Simulation summary

formula; symmetry; case; functional; remark; result
a free-standing (101) film of 6 cation layers cut from polar orthorhombic (Pca21) ZrO2; -; polar axis c, with 3 H2O taken up on each face and 1 × (H⁺ taken off on the positive face and H⁺ added on the negative face) per 37 Å² cell; r²SCAN+rVV10; "not checked against measurements; sensitive to the arrangement of H; the k-mesh can miss a band edge"; "electron affinity E_vac − EC (bulk EC, surface with positive bound polarization charge) 2.33 eV; bulk-based EA of the negatively polarized surface 1.09 eV"
Mo_i in amorphous InGaZnO4; -; charge +5, mean over cells; r²SCAN+rVV10 on r²SCAN geometries; "not checked against measurements; a learned potential made the glass; charge or spin leaves the guest in some cells; a saddle is unconfirmed; a lower path may be missing"; migration energy barrier to a distance of 10 Å, referenced to the lowest site 6.93 eV
loss of one I atom from adsorbed Al(C2H5)I2 to the surface, forming Al(C2H5)I* and I*, on Al-terminated Al3Ta(110); -; -; RPBE//rev-vdW-DF2; this method puts whole depositions too far uphill; reaction energy relative to isolated adsorbed species, without coadsorbate interactions 0.11 eV
zinc blende AlN with Zr on 18.8% of the cation sites and compensating vacancies on 6.25% of the cation sites; -; stress-free, one quasi-random Al36Zr9N48 cell; HSE06 on r²SCAN+rVV10 geometries; not checked against measurements; "valence band top measured from that of the wurtzite phase, using anion alignment 0.23 eV; LUMO level relative to the wurtzite phase's LUMO, aligned at the anions -0.83 eV"
amorphous mixed oxide of indium, gallium and zinc in the atomic proportions 3:1:2; -; "Zn atom (bonded to 4 O; 3.41 Å from the defect) at an O vacancy (charge +2; the missing O was bonded to 2 In and 1 Ga; nearest metals In at 2.2 Å, In at 2.5 Å, Ga at 3.0 Å, Ga at 3.1 Å and In at 3.3 Å)"; LAK on r²SCAN geometries; "such values missed their lab check; a learned potential made the glass; includes a lasting rearrangement of the glass"; ⁶⁷Zn C_Q 17.9 MHz
dehydrated a-SiO2 surface carrying free OH groups (1.4 per nm²) alongside strained, exposed Si atoms; -; "surface O atom (bonded to Si, and to Si of the adsorbate; 0.9 Å below the adsorbate-free surface's top heavy atom) beside reacted SiH(NMe2)3 (split into C4H13N2Si (on O) and C2H6N (on Si)), coverage 0.69 per nm²"; r²SCAN+rVV10; "one small patch, and a learned potential made the glass; the surface is metastable, as it has a lower form; other products may be lower"; "bond distance R(O–Si) 1.61 Å; d(O–Si_ads) 1.64 Å"
wurtzite-type GaN(0001) layer contacted on both sides by grounded WSi2(110) electrodes; -; 8 cation planes thick, tetragonal WSi2 strained to fit the film, abrupt single-domain model; PBEsol with a finer k-mesh on r²SCAN+rVV10 geometries; "the same calculation in r2SCAN+rVV10 missed its lab check; the electrode is strained by up to 6.1%; an electrode reconstructed; a band edge may be pinned at the Fermi level; includes any change in the interface's bonding"; Φn(P away from electrode) − Φn(P toward electrode) -0.82 eV
loss of H⁻ from PH(CF3) on gas-phase electron attachment to leave neutral P(CF3); -; -; B2GP-PLYP-D3(BJ)//ωB97X-D3(BJ); not checked against measurements; 0 K thermochemical limit for the reaction 2.70 eV
a 4-atom Pt cluster on bare cubic TaN(100), distorted; -; lowest flat-lying form; PBEsol; a soft, vacancy-free slab, unlike the real crystal; "shortest Pt-Pt distance in the cluster 2.58 Å; d_min(Ta_surf) 2.56 Å; Σq_Bader over the cluster atoms -2.27 e; cluster net spin magnetic moment from Hirshfeld analysis 0.0 μB; E_adh (vs. isolated cluster at its as-adsorbed geometry, positive if bound) 13.83 eV"
CHNH2* → CHNH* + H* on Ru(10-15); -; -; r²SCAN+rVV10//rev-vdW-DF2; not checked against measurements; reaction energy relative to isolated adsorbed species, without coadsorbate interactions -0.80 eV
bare W(110); -; "reaction MoOF4 → MoF4* + O* at a full inhibitor layer of butanethiol (bound by BuSH → C4H9* + S* + ½ H2; 2.7 per nm²), less one molecule per cell,, 1.48 nm² cell, gas at 10 Pa"; transition-state theory on rev-vdW-DF2//r²SCAN+rVV10; "not checked against measurements; with estimated vibrations"; log10 of the surface reaction rate constant relative to the adsorbed state, k in s⁻¹, T = 400 °C 12.3
cleavage of the Si–O bond by H2O2 (O–O bond retained) in water for the Si(OH)F2-OSiH3 cluster model of SiO2; -; 3 further explicit waters, etchant at 1 mol/L, associative path; ωB97M-V/C-PCM//B3LYP-D4; "this method missed its lab check; the change with temperature is unreliable"; log10 of the Eyring rate constant per bond (s⁻¹) at 80 °C and 1 M etchant 0.8
C2H4 adsorbed on Al-terminated θ-CuAl2(001); -; -; rev-vdW-DF2; -; "change in zero-point energy upon adsorption 0.03 eV; Bader net charge Q_ads -1.36 e; ΔWF on adsorption, 1.46 nm² per adsorbate -0.01 eV; ω_max of the adsorbate (harmonic) 2936 cm^-1"
surface reaction SiH2N(CH3)2_ads → N(CH3)2_ads + SiH2_ads at the Co/Si-terminated (100) surface of CoSi; -; -; RPBE//rev-vdW-DF2; not checked against measurements; reaction energy relative to isolated adsorbed species, without coadsorbate interactions 0.19 eV
HfN; Fm-3m; vacancy-assisted Al migration, on N's site, paired with a vacancy of N; optB86b-vdW on r²SCAN geometries; the same calculation in r2SCAN missed its lab check; diffusion activation energy at constant vacancy concentration 2.52 eV
a shorted capacitor of monoclinic (P21/c) Hf0.5Zr0.5O2 (001) between W(110) electrodes; -; 8 cation planes thick, ordered alloy, clamped to the polar phase's lattice, twofold axis a along the polar phase's long axis, bcc W strained to fit the film, abrupt single-domain model; HSE06 band edges on the r²SCAN+rVV10 line-up; this method missed its lab check; "electron barrier height averaged over both interfaces 1.47 eV; mean VBO of the two electrode interfaces (EF − EV) 3.97 eV"
gaseous benzene (C6H6); -; "C atom (bonded to H and 2 C; one of 6 alike), isolated molecule"; r²SCAN ΔSCF on r²SCAN+rVV10 geometries; -; "EB(C 1s) (E_vac = 0, calibrated to one experimental line) 290.32 eV; XPS chemical shift of C 1s vs. C bonded to 4 H in CH4(g) -0.52 eV; C 1s initial-state shift vs. C bound to 4 H in CH4(g) 0.74 eV; final-state term of ΔBE(C 1s) vs. gas-phase CH4 (reference C bonded to 4 H) -1.26 eV"
nitrided SiO2 on Si0.75Ge0.25(110) strained to Si; -; "Si atom (bonded to 2 O at 1.60 to 1.61 Å and 2 N at 1.69 to 1.73 Å; 0.8 Å into the amorphous SiO2 from the interface) in a stack"; HSE06 ΔSCF; "atoms' shifts narrowly missed their lab check; one small model of the interface; the frozen core made Si's shifts 12% too large in test molecules; includes this model's interface dipole"; Si 2p core-electron binding energy shift (ΔCEBE), with the Si0.75Ge0.25 interior average set to zero 2.44 eV
reaction SiH2CH2CHCH2* → CH2CHCH2* + SiH2* on Ni-terminated δ-Ni2Si(100) (axes b < a < c); -; -; rev-vdW-DF2; -; "TS C···Si distance (bond cleavage) 3.33 Å; abs(ν_imag) at the TS, rigid slab 100 cm^-1; net Bader charge on the adsorbate in the activated complex -0.23 e; ZPVE correction to the forward barrier height -0.05 eV"
bulk PbF2; Fm-3m; etch reaction PbF2(s) + CH4(g) → PbF(CH3)(g) + HF(g); r²SCAN+rVV10; -; energy of the overall reaction per atom removed 4.18 eV
Pca2_1 HfO2 (101) slab in vacuum (8 cation layers); -; polar axis c, with 1 H2O taken up on each face per 36 Å² cell; r²SCAN+rVV10; "not checked against measurements; it may have no barrier to the lower form; only metastable"; "cation layer 1–2 spacing (numbering from the +P face) 1.504 Å; cation layer 2–3 spacing (numbering from the +P face) 1.933 Å; cation layer 3–4 spacing (numbering from the +P face) 1.804 Å; cation layer 4–5 spacing (numbering from the +P face) 1.856 Å; cation layer 5–6 spacing (numbering from the +P face) 1.845 Å; cation layer 6–7 spacing (numbering from the +P face) 1.907 Å"
gaseous CoOF⁻; -; quartet, anion of: fluorooxocobalt; ωB97X-D3(BJ); -; "Co–O distance 1.654 Å; Co–F distance 1.823 Å; F–Co–O interatomic angle 180 deg"
gas-phase reaction e + TiCl4(AsH3) → TiCl3(AsH3) + Cl⁺ + 2e; -; -; B2GP-PLYP-D3(BJ)//ωB97X-D3(BJ); not checked against measurements; 0 K thermochemical limit for the reaction 16.41 eV
bilayer of α-In2Se3-type In2S3 (fourfold side up) on α-In2Se3-type In2S3 (fourfold side down) midway between AbBcA BaCcB and AbBcA CbAaC stacking; -; sites lettered from the bottom, anions in capitals, doped by two symmetric gates, carriers at 300 K, atoms held fixed; r²SCAN+rVV10; not checked against measurements; "electronic free energy relative to AbBcA BaCcB stacking with 3×10¹³ holes per cm² 21.29 meV per unit cell; electronic free energy relative to AbBcA BaCcB stacking with 1×10¹³ holes per cm² 21.49 meV per unit cell; electronic free energy relative to AbBcA BaCcB stacking with 0.3×10¹³ holes per cm² 21.49 meV per unit cell; electronic free energy relative to AbBcA BaCcB stacking with no carriers 21.48 meV per unit cell; electronic free energy relative to AbBcA BaCcB stacking with 0.3×10¹³ electrons per cm² 21.49 meV per unit cell; electronic free energy relative to AbBcA BaCcB stacking with 1×10¹³ electrons per cm² 21.48 meV per unit cell"